First-principles data

Fe4Co5Ni7 (P2/m, #10), neutral Fe vacancy defect (site 4 of 4), 32-atom supercell, elemental reference states / MACE-MPA-0 (machine-learned potential) / formation energy: 1.96 eV
SrTa4O11 (P6322), Mo substituting for Ta (site 2 of 2), 1 in 8 / r²SCAN / ΔE_sub: 3.98 eV
Au4Cu (I4/mmm), (110) surface, 8.1 Å film / r²SCAN / work function Φ: 4.99 eV
La2YLuO6 (R3, #146), neutral interstitial O, calculated in a cell of 30 atoms / HSE / calculated largest Eg near the Fermi energy: 5.597 eV / calculated energy gap between occupied and unoccupied states: 5.597 eV
ordered Ti0.5Zr0.5Se1.75Te0.25 (Pm, #6) / PBEsol+DMFT / max. long-lived d moment (PM state): 0.085 μ_B / max. instantaneous d moment: 1.490 μ_B / quasiparticle mass enhancement factor m*/mb: 1.084
Zr3Ga3Al(001) (C2/m, #12), 12.6 Å thick film / r2SCAN+D3(BJ)-ATM / electronic DOS in a window of about ±0.2 eV centered on the Fermi energy: 0.510 states/eV per atom
ordered ZnSi0.75Ge0.25O3 (R3, #146) / MACE-MPA-0 (machine-learned potential) / compression modulus: 211 GPa
GeSi12C3 (Cm), Al substituting for C (site 1 of 3), 1 in 6 / PET-OMAD-S (machine-learned potential) / ΔE_sub: 0.38 eV
MgSc2B6 (P6/mmm, #191) / GGA-PBEsol / C33: 368.6 GPa / C44: 151.6 GPa / Poisson's ratio (Hill): 0.132 / longitudinal wave speed cL in a polycrystal: 11.15 km s⁻¹ / vt (polycrystal): 7.263 km s⁻¹ / elastic-constant Debye temperature TD: 1111 K
Cd6SSe5 (Cmmm, #65), neutral Cd vacancy defect (site 4 of 4), calculated in a cell of 24 atoms / GGA-PBEsol / electronic DOS in a window of about ±0.4 eV centered on the Fermi energy: 0.474 states/eV per atom
Mg2Y3Ag (P4/mmm) / optB88-vdW / electronic DOS in a window of about ±0.4 eV centered on the Fermi energy: 1.021 states/eV per atom
Zr2CoNi(010) (P21/m, #11), 4.0 Å thick film / HISS / work function Φ: 3.94 eV